Simulation summary

Formula	System	Functional	Remark	Thermodynamically stable charge state at E_F = E_VBM of orthorhombic Hf0.5Zr0.5O2 [e]	q_stable at E_F = E_CBM of orthorhombic Hf0.5Zr0.5O2 [e]
near-interface V_O–F defect in the o-Hf0.5Zr0.5O2(100)/a-SiO2 stack	in orthorhombic Hf0.5Zr0.5O2, 5.9 Å from interface 1	r2SCAN	one site in one model; shallow levels aren't counted	1	0.00